* amorphous HfO2 with 6.7 OH per nm², surface O atom (bonded to 3 Hf; 3.9 Å below the adsorbate-free surface's top heavy atom) beside reacted GeCl4 (split into Cl3Ge (on O) and Cl (on Hf)), coverage 0.84 per nm²: r2SCAN on r2SCAN+rVV10 geometries (remark: one small patch, and a learned potential made the glass; other products may be lower) Bader charge of O (ground state) -1.27 e, Bader charge of O (with the core hole, counting its charge) -0.78 e